Calculated properties

DFT (PBEsol) predicts that Pd2CuSn (space group #123) (at 4 GPa) (remark: without LO-TO splitting) has a maximum zone-center phonon frequency (no LO-TO splitting) of 220 cm⁻¹.

r²SCAN+D3(BJ) gives C8H4As2 (space group P21/c) (remark: without LO-TO splitting) a maximum zone-center phonon frequency (no LO-TO splitting) of 3190 cm⁻¹.

PET-OMat-S (machine-learned potential) predicts that LaAu4Ge3 (space group P4/mmm) (remark: without LO-TO splitting) has a maximum zone-center phonon frequency (no LO-TO splitting) of 234 cm⁻¹.

DFT (LDA) gives Pd3In2Sn3 (space group R-3m) (remark: without LO-TO splitting) a maximum zone-center phonon frequency (no LO-TO splitting) of 242 cm⁻¹.

DFT (PBEsol) gives CsLi3Ta4Se12 (space group #204) (remark: without LO-TO splitting) a maximum zone-center phonon frequency (no LO-TO splitting) of 365 cm⁻¹.

DFT (PBEsol) gives TiCo2Sn (space group P4/mmm) (+1% biaxial strain in the (001) plane) (remark: without LO-TO splitting) a maximum zone-center phonon frequency (no LO-TO splitting) of 275 cm⁻¹.

EAM (force field) gives Pd8CuAg (space group P4/m) (remark: without LO-TO splitting) a maximum zone-center phonon frequency (no LO-TO splitting) of 214 cm⁻¹.

MACE-MPA-0 (machine-learned potential) gives gamma-TiAl (space group P4/mmm) (+2.25% uniaxial strain along [110]) (remark: without LO-TO splitting) a maximum zone-center phonon frequency (no LO-TO splitting) of 277 cm⁻¹.

DFT (PBEsol) gives a nanosheet of WMoS3Se (+2% uniaxial strain in its plane, at right angles to a shortest lattice vector) (remark: without LO-TO splitting) a maximum zone-center phonon frequency (no LO-TO splitting) of 440 cm⁻¹.

MACE-MPA-0 (machine-learned potential) gives SrZnGa2 (space group #63) (remark: without LO-TO splitting) a maximum zone-center phonon frequency (no LO-TO splitting) of 177 cm⁻¹.

DFT (PBEsol) predicts that Ir2NbGe2 (space group #139) (remark: without LO-TO splitting) has a maximum zone-center phonon frequency (no LO-TO splitting) of 368 cm⁻¹.

DFT (PBEsol) predicts that Ni2SbAsO8 (space group #44) (remark: without LO-TO splitting) has a maximum zone-center phonon frequency (no LO-TO splitting) of 770 cm⁻¹.